First-principles data

We ran r2SCAN on HSE06 geometries on a substitutional Bi dopant neighboring the Si self-interstitial ($\mathrm{Bi_{Si}}$–$\mathrm{Si_{i}}$) in diamond cubic Si in Fd$\bar{3}$m (charge 0, spin 1/2, about Cs symmetry, nucleus: Si with 4 Si at 2.32 to 2.37 Å, 5.11 Å from the atom with the most spin, mean of 2 alike) (remark: the isotropic part lacks core polarization) and found that its isotropic hyperfine constant a(²⁹Si) is -45.3 MHz and its silicon-29 dipolar hyperfine coupling constant (A∥ − A$_{iso}$)/2 is -3.04 MHz.
We ran DD-PBE0 on HSE06 geometries on antisite C on the Si sublattice neighboring F replacing C (CSi–FC) in 4H-SiC (4H polytype, charge 0, spin 1/2, on the hexagonal site of Si and the quasi-cubic site of C, about Cs symmetry, nucleus: Si with 4 C at 1.88 to 1.91 Å, 2.8 Å from the atom with the most spin, mean of 2 alike) (remark: the isotropic part lacks core polarization) and found that its isotropic hyperfine constant a(²⁹Si) is -22.2 MHz and its silicon-29 dipolar hyperfine coupling constant (A∥ − A$_{iso}$)/2 is -1.85 MHz.